DFT results

With r²SCAN, we obtain for Pt2SrBaTe2 [Imm2, no. 44] a density of 8.622 g/cm³, a mean distance to the nearest neighbour of 2.930 Å, a lattice constant a of 4.639 Å, a lattice constant b of 18.00 Å, a lattice constant c of 8.029 Å and a mean distance from Ba to its 12 nearest neighbours of 3.508 Å.
Calculations on Zr3Sc6SO2 [C2/m, no. 12] with r²SCAN yield a density of 4.413 g/cm³, a mean distance to the nearest neighbour of 2.267 Å, a lattice constant a of 8.243 Å, a lattice constant b of 9.316 Å, a lattice constant c of 5.962 Å and a β of the conventional cell of 93.13 °.
With PBEsol, we obtain for NbTaY2N4O2 [C2, no. 5] a density of 7.321 g/cm³, a mean distance to the nearest neighbour of 2.052 Å, a lattice constant a of 9.573 Å, a lattice constant b of 5.635 Å, a lattice constant c of 5.588 Å and a β of the conventional cell of 125.7 °.
Calculations on Pb4Sr2I11Br [Pm, no. 6] with rVV10 yield a density of 5.344 g/cm³, a mean distance to the nearest neighbour of 3.246 Å, a lattice constant a of 8.052 Å, a lattice constant b of 4.651 Å, a lattice constant c of 20.75 Å and a β of the conventional cell of 97.38 °.
Calculations on CuSnO2 [P4mm] with r²SCAN+D3(BJ) yield a density of 5.596 g/cm³, a mean distance to the nearest neighbour of 2.003 Å, a mean distance from Sn to its 4 nearest neighbours of 2.230 Å and a mean distance from Cu to its 4 nearest neighbours of 1.927 Å.
With r²SCAN, we obtain for HfZrRe4 [P63mc] a density of 16.33 g/cm³, a mean distance to the nearest neighbour of 2.736 Å, a lattice constant a of 5.258 Å, a lattice constant c of 8.618 Å, a mean distance from Hf to its 16 nearest neighbours of 3.116 Å and a mean distance from Zr to its 16 nearest neighbours of 3.117 Å.
Calculations on CoTi3Zr3SeS [P-6, no. 174] with r²SCAN yield a density of 6.475 g/cm³, a mean distance to the nearest neighbour of 2.588 Å, a lattice constant a of 7.069 Å, a lattice constant c of 3.481 Å, a mean distance from Se to its 9 nearest neighbours of 2.784 Å and a mean distance from S to its 9 nearest neighbours of 2.708 Å.
Calculations on Mg3Cd3La8Ge2 [I4/mmm] with r²SCAN yield a density of 5.826 g/cm³, a mean distance to the nearest neighbour of 3.284 Å, a lattice constant a of 5.613 Å, a lattice constant c of 30.15 Å, a mean distance from Mg to its 8 nearest neighbours of 3.446 Å and a mean distance from Cd to its 8 nearest neighbours of 3.447 Å.
With PBEsol, we obtain for MnTl2Cl6 [Fm-3m, no. 225] a density of 5.144 g/cm³, a mean distance to the nearest neighbour of 2.503 Å, a lattice constant a of 9.559 Å and a mean distance from Cl to its nearest neighbour of 2.251 Å.
With HSE06, we obtain for Bi2SrBa3S [Immm, no. 71] a density of 5.296 g/cm³, a mean distance to the nearest neighbour of 3.147 Å, a lattice constant a of 5.592 Å, a lattice constant b of 5.779 Å, a lattice constant c of 18.43 Å and a mean distance from Sr to its 2 nearest neighbours of 2.796 Å.
Calculations on Fe9Se2S6 [I4/mmm, no. 139] with PBEsol yield a density of 6.013 g/cm³, a mean distance to the nearest neighbour of 2.167 Å, a lattice constant a of 6.775 Å, a lattice constant c of 10.26 Å, a mean distance from Se to its 4 nearest neighbours of 2.328 Å and a mean distance from S to its 4 nearest neighbours of 2.169 Å.
Calculations on HfKBr2Cl [Cmcm, no. 63] with r²SCAN yield a density of 4.762 g/cm³, a mean distance to the nearest neighbour of 2.827 Å, a lattice constant a of 8.035 Å, a lattice constant b of 13.11 Å, a lattice constant c of 5.466 Å and a mean distance from Cl to its 2 nearest neighbours of 2.604 Å.
With HSE06, we obtain for K3RbTe2Br8I4 [Pm, no. 6] a density of 3.714 g/cm³, a mean distance to the nearest neighbour of 2.928 Å, a lattice constant a of 8.075 Å, a lattice constant b of 7.825 Å, a lattice constant c of 11.36 Å and a β of the conventional cell of 92.11 °.
Calculations on Ga2AgCuPt4 [Cmmm, no. 65] with r²SCAN yield a density of 15.42 g/cm³, a mean distance to the nearest neighbour of 2.688 Å, a mean distance from Cu to its 12 nearest neighbours of 2.740 Å and a mean distance from Ag to its 12 nearest neighbours of 2.776 Å.
Calculations on Sn2GeSi3C2 [Pm, no. 6] with r²SCAN yield a density of 4.701 g/cm³, a mean distance to the nearest neighbour of 2.038 Å, a lattice constant a of 6.243 Å, a lattice constant b of 3.646 Å, a lattice constant c of 6.492 Å and a β of the conventional cell of 90.92 °.
With r²SCAN, we obtain for In2CoZrHf5 [Amm2, no. 38] a density of 11.30 g/cm³, a mean distance to the nearest neighbour of 2.800 Å, a lattice constant a of 3.351 Å, a lattice constant b of 13.89 Å, a lattice constant c of 8.032 Å and a mean distance from Zr to its 2 nearest neighbours of 2.569 Å.
With r²SCAN, we obtain for Ru10SiGe [C2/m] a density of 11.27 g/cm³, a mean distance to the nearest neighbour of 2.604 Å, a lattice constant a of 7.529 Å, a lattice constant b of 7.536 Å, a lattice constant c of 6.062 Å and a β of the conventional cell of 107.8 °.
With PBEsol, we obtain for Y2FeAl5Ga [I4mm] a density of 4.556 g/cm³, a mean distance to the nearest neighbour of 2.510 Å, a lattice constant a of 6.084 Å, a lattice constant c of 8.633 Å, a mean distance from Ga to its 5 nearest neighbours of 2.658 Å and a mean distance from Al to its 5 nearest neighbours of 2.680 Å.
Calculations on Zr4Ca3SrO12 [P-42m, no. 111] with HSE06 yield a density of 4.764 g/cm³, a mean distance to the nearest neighbour of 2.162 Å, a lattice constant a of 5.682 Å, a lattice constant c of 8.256 Å, a mean distance from Sr to its 8 nearest neighbours of 2.715 Å and a mean distance from Ca to its 8 nearest neighbours of 2.668 Å.
With r²SCAN, we obtain for GaAlIr2Ba4 [Pm, no. 6] a density of 5.705 g/cm³, a mean distance to the nearest neighbour of 2.937 Å, a mean distance from Al to its 3 nearest neighbours of 2.524 Å and a mean distance from Ga to its 3 nearest neighbours of 2.550 Å.
Calculations on MnMgCd6S4Se4 [P2/m, no. 10] with PBEsol yield a density of 6.103 g/cm³, a mean distance to the nearest neighbour of 2.686 Å, a lattice constant a of 6.690 Å, a lattice constant b of 3.850 Å, a lattice constant c of 12.85 Å and a β of the conventional cell of 100.1 °.
Calculations on Cu4UScSi4 [Imma, no. 74] with PBEsol yield a density of 7.292 g/cm³, a mean distance to the nearest neighbour of 2.432 Å, a lattice constant a of 5.479 Å, a lattice constant b of 5.495 Å, a lattice constant c of 19.65 Å and a mean distance from U to its 16 nearest neighbours of 3.043 Å.
With PBEsol, we obtain for CaMg2CdTe2Se2 [I4/mmm] a density of 5.097 g/cm³, a mean distance to the nearest neighbour of 2.886 Å, a lattice constant a of 5.844 Å, a lattice constant c of 11.72 Å, a mean distance from Se to its 6 nearest neighbours of 2.925 Å and a mean distance from Te to its 6 nearest neighbours of 2.926 Å.
With r²SCAN, we obtain for Pt10InGa5 [P2/m] a density of 16.36 g/cm³, a mean distance to the nearest neighbour of 2.581 Å, a lattice constant a of 5.580 Å, a lattice constant b of 3.929 Å, a lattice constant c of 11.18 Å and a β of the conventional cell of 90.95 °.